DFT (LDA) gives NaCl-type BaTe a Poisson's ratio (Hill average) of 0.271, a longitudinal speed of sound in a polycrystal of 3.341 km/s, a transverse speed of sound in a polycrystal of 1.874 km/s and an elastic Debye temperature of 180.6 K.